ωB97X-D3(BJ) gives gaseous PbCl2⁺ (doublet, cation of: lead dichloride) a Pb–Cl distance (center to ligand) of 2.519 angstrom and a Cl-Pb-Cl bond angle of 63 deg.